formula  space group  system  theory  remark  result  measured
LiRuZn2  Fm-3m, No. 225  neutral v_Zn, 32-atom cell, from the pure elements  DFT-LDA  doubtful: it includes the strain energy of another functional's geometry  defect formation energy 2.51 eV  -
wurtzite MgTe  P63mc, No. 186  As_Te, 1 in 18  DFT (PBEsol)  -  a 4.543 Å; unit-cell edge length c 7.389 Å; mean dopant–neighbour distance over the 4 closest atoms 2.575 Å; volume change per atom -1.178 %  -
ordered Ge0.5SiSn0.5C  I-4m2, No. 119  -  DFT (PBEsol)  -  electronic DOS in a window of about ±0.2 eV centered on the Fermi energy 0.185 states/eV per atom  -
Zr3Ta4C7  C2/m, No. 12  P_C (next to 6 Ta), 4.76% P  DFT (r2SCAN)  -  electronic DOS in a window of about ±0.4 eV centered on the Fermi energy 0.277 states/eV per atom  -
ordered Sc0.5In0.25Ga0.125Al0.125N  Cm, No. 8  -  WC  -  volume 11.1 Å^3/atom  -
NaAg3C2O6  P-3m1, No. 164  -  PBEsol+D3  -  volume 12.6 Å^3/atom  -
LaRu3B2  P6/mmm, No. 191  -  DFT (r2SCAN)  -  electronic DOS in a window of about ±0.4 eV centered on the Fermi energy 0.671 states/eV per atom  -
CoFe  R-3m, No. 166  Rh_Fe, 1 in 16  DFT (PBE)  -  electronic DOS in a window of about ±0.4 eV centered on the Fermi energy 1.181 states/eV per atom; spin polarisation in the vicinity of the Fermi level -45.56 %; largest single-site spin moment (m_max) 2.530 μ_B  -
ordered Zn0.5Cd0.5CO3  R-3, No. 148  Ga_C, 12.5% Ga  DFT (PBEsol)  -  a 4.870 Å; mean dopant–neighbour distance over the 3 closest atoms 1.763 Å; volume change per atom 2.941 %  -
PdNi2  P-3m1  -  MEAM (force field)  without LO-TO splitting  highest phonon wavenumber at q = 0 (without LO–TO splitting) 254 cm^-1  -
HfZr2N3  Immm  (001) surface, 14.4 Å film  DFT (PBEsol)  -  γ_surf 2.82 J/m²  -
hexagonal GeO2  -  (0001) slab, 5.7 Å film  DFT-LDA  doubtful: it includes the strain energy of another functional's geometry  γ_surf 1.91 J/m²  -
ordered Ge0.375Si0.625  Pm, No. 6  Al_Si (site 4 of 5), 1 in 20  DFT (PBEsol)  -  a 6.781 Å; lattice constant b 3.924 Å; unit-cell edge length c 6.804 Å; mean dopant–neighbour distance over the 4 closest atoms 2.448 Å; volume change per atom 0.848 %  -
ordered Si2.5Ge0.5C2  Cm, No. 8  neutral v_Si (next to 2 C), 30-atom cell, from the pure elements  DFT (PBE)  -  defect formation energy 0.83 eV  -
Ta4Nb3MoC6  Pm  -  DFT (r2SCAN)  -  calculated bandgap energy 0.00 eV  -
Ba2AgSb  Fm-3m, No. 225  (110) slab, 8.7 Å film  PW91  doubtful: it includes the strain energy of another functional's geometry  γ_surf 0.41 J/m²  -
NbMoN2  P63/mmc  Bi substituting for Nb, 1 in 8  DFT (PBE)  -  electronic DOS in a window of about ±0.4 eV centered on the Fermi energy 0.324 states/eV per atom  -
MoSiC2  P63mc, No. 186  (11-20) slab, 7.7 Å film  DFT (PBEsol)  -  γ_surf 2.09 J/m²  -
zinc-blende CdO  -  (110) slab, 10.9 Å film  RPBE+D3  doubtful: it includes the strain energy of another functional's geometry  γ_surf 0.91 J/m²  CdO (Fm-3m): mean surface energy = 0.5 J/m² (rough surface enthalpy from heat of dissolution of powder, heat of solution calorimetry)
GaBi  P4/nmm, No. 129  (100) slab, 9.3 Å film  BLYP  -  vacuum work function 3.82 eV  -
TaWMoN3  R3, No. 146  Bi_Mo, 1 in 4  MS2  -  electronic DOS in a window of about ±0.4 eV centered on the Fermi energy 0.401 states/eV per atom  -
PtSe2  -  two-dimensional crystal  DFT (PBEsol)  -  electron affinity χ 4.34 eV  -
SrAg2  Imma, No. 74  -  DFT (PBEsol)  doubtful: the k-mesh, or the interpolation on it, may be too coarse  electronic DOS in a window of about ±0.4 eV centered on the Fermi energy 0.398 states/eV per atom  -
Ba4S3O  Pm-3m, No. 221  -  DFT-LDA  -  harmonic mean of the directional hole effective masses 1.121 m_0  -